Calculated properties

Q: What does r2SCAN give for CoMn (space group Pm$\bar{3}$m)?
A: The mass per unit volume is 8.25 g/cc, the formation energy ΔE$_{cp}$ relative to the most competing phases is 70 meV/atom, the cohesive energy is 4.08 eV per atom and the D(E$_F$) is 0.74 per eV per atom.

Experimentally, TaB (Cmcm) has a density of 14.29 g/cm³ (CrB type, X-ray).
Task: estimate the r2SCAN result for TaB (space group Cmcm).
Answer: mass per unit volume 14.19 g/cc, formation energy ΔE$_{cp}$ relative to the most competing phases -69 meV/atom, cohesive energy 7.91 eV per atom and D(E$_F$) 0.20 per eV per atom

Q: What does r2SCAN give for PdLiSi (space group P6$_3$/mmc)?
A: The mass per unit volume is 5.75 g/cc, the formation energy ΔE$_{cp}$ relative to the most competing phases is 42 meV/atom, the cohesive energy is 3.98 eV per atom and the D(E$_F$) is 0.29 per eV per atom.

Q: What does r2SCAN give for FeNbP (space group Pnma)?
A: The mass per unit volume is 7.91 g/cc, the formation energy ΔE$_{cp}$ relative to the most competing phases is -49 meV/atom, the cohesive energy is 5.61 eV per atom and the D(E$_F$) is 0.26 per eV per atom.

Q: What does r2SCAN give for TaLaO$_4$ (space group Pbcm)?
A: The mass per unit volume is 7.67 g/cc, the formation energy ΔE$_{cp}$ relative to the most competing phases is 19 meV/atom and the cohesive energy is 7.38 eV per atom.

Task: estimate the r2SCAN+rVV10 result for ZnCu$_2$SiTeS$_3$ (space group Cm).
Answer: mass per unit volume 4.71 g/cc, formation energy ΔE$_{cp}$ relative to the most competing phases 48 meV/atom and cohesive energy 3.83 eV per atom

Task: estimate the r2SCAN result for AlTi$_3$N (space group P4/mbm).
Answer: mass per unit volume 4.42 g/cc, formation energy ΔE$_{cp}$ relative to the most competing phases 40 meV/atom, cohesive energy 5.53 eV per atom and D(E$_F$) 0.67 per eV per atom

Q: What does r2SCAN+rVV10 give for CdSnGeAsP (space group P1)?
A: The mass per unit volume is 5.72 g/cc, the formation energy ΔE$_{cp}$ relative to the most competing phases is 82 meV/atom, the cohesive energy is 3.15 eV per atom and the D(E$_F$) is 0.04 per eV per atom.

Q: What does r2SCAN+rVV10 give for AlZn$_2$AgTe$_4$ (space group I$\bar{4}$)?
A: The mass per unit volume is 5.53 g/cc, the formation energy ΔE$_{cp}$ relative to the most competing phases is 12 meV/atom and the cohesive energy is 2.99 eV per atom.

Q: What does r2SCAN give for Bi$_2$S$_6$O$_{21}$ (space group P$\bar{1}$)?
A: The mass per unit volume is 4.01 g/cc, the formation energy ΔE$_{cp}$ relative to the most competing phases is -37 meV/atom and the cohesive energy is 4.19 eV per atom.

Q: What does r2SCAN give for Sc5Rh2Ga5 (space group Immm)?
A: The mass per unit volume is 6.00 g/cc, the formation energy ΔE$_{cp}$ relative to the most competing phases is 35 meV/atom, the cohesive energy is 4.57 eV per atom and the D(E$_F$) is 0.72 per eV per atom.

Q: What does r2SCAN give for Hf3ZrN4 (space group Pm-3m)?
A: The mass per unit volume is 12.11 g/cc, the formation energy ΔE$_{cp}$ relative to the most competing phases is 51 meV/atom, the cohesive energy is 7.38 eV per atom and the D(E$_F$) is 0.31 per eV per atom.

Task: estimate the r2SCAN result for Rh$_3$Ce$_7$ (space group P6$_3$mc).
Answer: mass per unit volume 7.95 g/cc, formation energy ΔE$_{cp}$ relative to the most competing phases 1 meV/atom, cohesive energy 4.90 eV per atom and D(E$_F$) 1.74 per eV per atom

Q: What does r2SCAN+rVV10 give for Cu$_3$La$_4$Sb$_8$ (space group I$\bar{4}$2m)?
A: The mass per unit volume is 7.29 g/cc, the formation energy ΔE$_{cp}$ relative to the most competing phases is -2 meV/atom, the cohesive energy is 4.33 eV per atom and the D(E$_F$) is 0.34 per eV per atom.

Task: estimate the r2SCAN result for CoZr$_2$Ge$_2$ (space group C2/m).
Answer: mass per unit volume 7.60 g/cc, formation energy ΔE$_{cp}$ relative to the most competing phases 3 meV/atom, cohesive energy 5.53 eV per atom and D(E$_F$) 0.36 per eV per atom

Q: What does r2SCAN give for Bi$_5$O$_4$F$_7$ (space group Aea2)?
A: The mass per unit volume is 8.72 g/cc, the formation energy ΔE$_{cp}$ relative to the most competing phases is 34 meV/atom and the cohesive energy is 3.90 eV per atom.

Task: estimate the r2SCAN result for SnRhTh (space group P$\bar{6}$2m).
Answer: mass per unit volume 11.12 g/cc, formation energy ΔE$_{cp}$ relative to the most competing phases -114 meV/atom, cohesive energy 5.83 eV per atom and D(E$_F$) 0.22 per eV per atom

Task: estimate the r2SCAN+rVV10 result for Ca3WO6 (space group R3).
Answer: mass per unit volume 5.05 g/cc, formation energy ΔE$_{cp}$ relative to the most competing phases 27 meV/atom and cohesive energy 6.30 eV per atom

Q: What does r2SCAN+rVV10 give for Cs$_2$Se$_3$ (space group Cmc2$_1$)?
A: The mass per unit volume is 4.49 g/cc, the formation energy ΔE$_{cp}$ relative to the most competing phases is -35 meV/atom and the cohesive energy is 2.94 eV per atom.

Task: estimate the r2SCAN+rVV10 result for Ag16Cd7PdGe8Te8Se24 (space group Cm).
Answer: mass per unit volume 5.89 g/cc, formation energy ΔE$_{cp}$ relative to the most competing phases 58 meV/atom and cohesive energy 3.11 eV per atom

In the lab, Eu4LiB3N6 (Im-3m) shows a density of 5.93 g/cm³ (cubic, X-ray density).
Q: What does r2SCAN give for Eu$_4$LiB$_3$N$_6$ (space group Im$\bar{3}$m)?
A: The mass per unit volume is 6.18 g/cc, the formation energy ΔE$_{cp}$ relative to the most competing phases is -32 meV/atom, the cohesive energy is 5.39 eV per atom and the D(E$_F$) is 0.10 per eV per atom.

Q: What does r2SCAN give for Fe5Ga3 (space group Fmm2)?
A: The mass per unit volume is 7.96 g/cc, the formation energy ΔE$_{cp}$ relative to the most competing phases is 59 meV/atom, the cohesive energy is 4.04 eV per atom and the D(E$_F$) is 0.44 per eV per atom.

Task: estimate the r2SCANh result for Al$_{18}$In$_{17}$BP$_{36}$ (space group Pm).
Answer: mass per unit volume 3.67 g/cc and formation energy ΔE$_{cp}$ relative to the most competing phases 38 meV/atom

Q: What does PBEsol give for SrCu2Ga (space group R-3m)?
A: The mass per unit volume is 5.83 g/cc, the formation energy ΔE$_{cp}$ relative to the most competing phases is -23 meV/atom and the D(E$_F$) is 0.47 per eV per atom.